Calculated properties

r²SCAN+rVV10 run on Ba2Ag3Te4 (space group Cmce) finished: minimum silver–tellurium bond distance d_min = 2.82 Å, minimum barium–tellurium bond distance d_min = 3.43 Å
DFT (r2SCAN) run on PrRh6Ge4 (space group P-6m2) finished: N(EF) = 0.35 per eV per atom
r²SCAN+rVV10 run on Rb2OsOCl5 (space group I4mm) finished: ΔE_hull = 40 meV atom⁻¹, cohesive energy Ec = 3.68 eV atom⁻¹, volumetric mass density = 3.99 g/cc, DFT+SOC formation energy = -1.503 eV atom⁻¹
r²SCAN+U run on SrYCoO4 (space group Cmcm) finished: ΔHf = -2.69 eV atom⁻¹
DFT (r2SCAN) run on L12 PuPt3 finished: average Pu Bader charge = 1.59 e, average Pt Bader charge = -0.53 e
DFT (r2SCAN) run on HfZr2Sb3 (space group Cmcm) finished: Curie-Weiss temperature θCW = 6.7 K
DFT (r2SCAN) run on Pd6ZnSi (space group I4/mmm) finished: L* = 80, a* value = 2, b* value = 3, C* (CIELAB color) = 4
DFT (r2SCAN) run on Sr2Au7Ga (space group P-4m2) finished: volume per atom = 22.4 Å³/atom
DFT (r2SCAN) run on Ni8B2As (space group C2/m) finished: ρλ figure of merit along the worst transport axis = 17.5 ×10⁻¹⁶ Ω m²
DFT (r2SCAN) run on MgAg8Sn2 (space group Immm) finished: ΔHf = 0.01 eV atom⁻¹
r²SCAN + spin-orbit coupling run on α-Rb2Al2O(BO3)2 finished: valence-band spin-splitting energy = 0.00 meV, spin-splitting parameter α of the valence band = 0.00 eV Å, conduction band spin-splitting energy = 0.00 meV, conduction band spin splitting parameter αc = 0.00 eV Å
DFT (r2SCAN) run on ZrTaAs (space group Pnma) finished: ε1 at 633 nm = 3.8, ε″(633 nm) = 23